Calculated properties

Compound; Space group; System; Theory; Calculated electronic band gap [eV]
RbGeO; I4/mmm; at 2 GPa; r2SCAN; 0.0